DFT results

We ran DFT-r2SCAN on LiMgSc$_{8}$Ag$_{2}$Zn$_{4}$ (#10) and found that its Mg–neighbour distance averaged over the 14 closest atoms is 3.137 Å and its Li–neighbour distance averaged over the 14 closest atoms is 3.109 Å.
When the (11-20) surface of Mg2CdHgTe4 (P3m1) (9.2 Å film) is calculated with DFT-HSE06, the calculated minimum direct band gap is 2.355 eV.
When a neutral Nb vacancy (site 2 of 6) in Nb14WPt (Cmmm) (32-atom cell) is calculated with DFT-HSE06, the D(E) averaged from about 0.4 eV below to about 0.4 eV above E$_{F}$ is 0.817 states/eV per atom.
When a (001) slab of MgScNi (#63) (film 9.4 angstroms in thickness) is calculated with DFT-r2SCAN, the D(E) averaged from about 0.2 eV below to about 0.2 eV above E$_{F}$ is 0.797 states/eV per atom.
When a (11-20) slab of CrIr$_{2}$Pd (#166) (film 6.7 angstroms in thickness) is calculated with DFT-r2SCAN, the work function φ is 4.6 eV.
When InS (#166) is calculated with HSE06+D3, the length of lattice vector a is 3.881 Å, the c lattice constant is 24.90 Å, the crystal density is 4.506 g/cm³, the mean nearest-neighbor separation is 2.517 Å and the S–neighbour distance averaged over the 3 closest atoms is 2.517 Å. Experiment gives InS (orthorhombic, Pnnm) a density of 5.2 g/cm³ (298 K).
We ran DFT-HSE06 on a (11-20) slab of TlMnSbI$_{6}$ (#149) (film 7.5 angstroms in thickness) and found that its E$_{surf}$ is 0.0 J/m².
We ran DFT-PBEsol on a (001) slab of ZrBi (#198) (film 8.6 angstroms in thickness) and found that its calculated energy band gap is 0.0 eV.